DFT results

compound, method, remark, Si-I distance in the transition state (breaking bond) [Å], magnitude of the transition state's imaginary frequency (rigid slab) [cm-1], net Bader charge on the adsorbate in the transition state [e], zero-point correction to the forward barrier [eV]
the reaction SiI3CH3* → SiI2CH3* + I* on Si/Ti-terminated Ti5Si3(0001), rev-vdW-DF2, the program warned about an electronic state; it probably has a faster way to split; DFT didn't follow the whole path, 2.55, 116, -0.30, -0.01